AlCoMn2 (space group F-43m), Nb dopant on a Co site (Nb_Co), 1 in 8 by r2SCAN meta-GGA (remark: doubtful) => lattice constant a 5.947 Å, doped-site bond distance d_avg, averaged over the 8 nearest neighbours 2.692 Å, ΔV/V (per-atom volumes) 2.070 %
α-copper(I) gallium oxide, Bi dopant on a Ga site (Bi_Ga), 14.3% Bi by HSE06 hybrid DFT => lattice constant a 3.077 Å, c 17.19 Å, doped-site bond distance d_avg, averaged over the 6 nearest neighbours 2.301 Å, ΔV/V (per-atom volumes) 6.989 %
AlGeP (space group P3m1) by r2SCAN meta-GGA => lattice constant a 3.919 Å, c 9.624 Å
Mo2SiGe3 (space group Cm) by r2SCAN meta-GGA => lattice constant a 8.739 Å, unit cell dimension b 3.289 Å, c 6.585 Å, mass per unit volume 8.292 g/cm^3, mean nearest-neighbor separation 2.631 Å, conventional unit-cell parameter β 112.1 °
Ta2LuYO8 (space group C2) by r2SCAN meta-GGA => lattice constant a 6.963 Å, unit cell dimension b 10.91 Å, c 5.051 Å
Ag2CaBaAs2 (space group P-3m1), Zn dopant on an Ag site (Zn_Ag), 12.5% Zn by r2SCAN meta-GGA => lattice constant a 4.529 Å, c 8.385 Å, doped-site bond distance d_avg, averaged over the 3 nearest neighbours 2.519 Å, ΔV/V (per-atom volumes) -0.152 %
Fe4LaSr3O12 (space group Im-3m) by r2SCAN meta-GGA => lattice constant a 7.684 Å
rutile titanium(IV) oxide (space group P42/mnm), Se dopant on a Ti site (Se_Ti), 1 in 8 by r2SCAN meta-GGA => lattice constant a 4.654 Å, c 2.990 Å, doped-site bond distance d_avg, averaged over the 6 nearest neighbours 2.077 Å, ΔV/V (per-atom volumes) 3.740 %